DD-PBE0 on HSE06 geometries run on diamond cubic Si (space group Fd-3m), interstitial Rh, charge 0, spin 1/2, about C2v symmetry, nucleus: Si with 4 Si at 2.32 to 2.40 Å and 1 Rh at 2.41 Å, 2.41 Å from the atom with the most spin, mean of 2 alike (remark: sensitive to the k-mesh; the isotropic part lacks core polarization) finished: isotropic ²⁹Si hyperfine coupling a = -6.52 MHz, axial ²⁹Si hyperfine coupling b (A∥ = a + 2b) = -8.80 MHz